Simulation summary

With DFT-r2SCAN, we obtain for α-quartz SiO2 a formation energy per atom of -3.02 eV atom⁻¹. As measured, it has a formation enthalpy of -3.146 eV/atom (alpha quartz, single crystal, 298.15 K).

With DFT-r2SCAN, we obtain for TaGe2 (space group P6222, hexagonal) (P = 10 GPa) an electronic density of states near the Fermi level (within about 0.2 eV) of 0.340 states/eV per atom.

Calculations on SnBa2O4 (space group Pbam, orthorhombic) with DFT-PBEsol yield a direction-averaged optical dielectric constant of 4.447 and an isotropically averaged refractive index n(λ → ∞) of 2.109.

Calculations on ordered SnS0.2Se0.6Te0.2 (space group R3m, rhombohedral) (+1.5% [0001] uniaxial strain, lateral dimensions fixed) with DFT-r2SCAN (remark: doubtful: a control may not isolate what it is meant to, or may not be quite as described) yield a strain energy of 0.610 meV atom⁻¹ and a uniaxial stress (tension positive) of 0.407 GPa.